formula; space group; system; method; remark; result
TiMnFeAl; F-43m; -; MS2; -; net magnetic moment μ 0.50 μ_B/atom
(11-20) Pd3AuSn6 surface; #166; 8.8 Å thick; rev-vdW-DF2; -; electron work function 4.58 eV
(1 0 0) Nb7Ru surface; #139; 6.9 Å thick; hybrid DFT (HSE06); -; electron work function 4.65 eV
ZrSeTe; #12; -; rev-vdW-DF2; -; DOS within ~0.2 eV of EF 0.175 states/eV per atom
Mg6SSe5; C2/m; -; N12; doubtful; orientationally averaged effective hole mass (harmonic average) 0.376 m_e
Ni4PdGa3; #123; -; vdW-DF3-opt2; -; DOS within ~0.4 eV of EF 0.434 states/eV per atom
(0 1 0) AgCu5 surface; #38; 3.9 Å thick; hybrid DFT (HSE06); -; DOS within ~0.2 eV of EF 0.226 states/eV per atom
Ga5Ge; Cmmm; (010) surface, 17.9 Å film; DFT (r2SCAN); -; electron work function 4.43 eV